Simulation summary

An O atom (bonded to 1 Ga and 3 Zn; 3.91 Å from the defect) at an O vacancy holding one H (charge +1; as H on metal; the missing O was bonded to 2 In, 1 Ga and 1 Zn; nearest metals In at 2.0 Å, Zn at 2.2 Å, In at 2.8 Å, Ga at 3.3 Å and Ga at 3.5 Å) in amorphous InGaZnO4 (cooled at 270 K/ps) was studied in r²SCAN (remark: not checked against measurements; a learned potential made the glass; includes a lasting rearrangement of the glass; without the cell's charged background, about 0.2 eV higher per unit of positive charge; with the core hole its sign may differ), where its O 1s binding energy shift in the initial-state approximation, relative to the O mean in the pristine film equals -0.06 eV and its initial-state chemical shift of the O 1s XPS binding energy from the same atom's defect-free value equals -0.01 eV.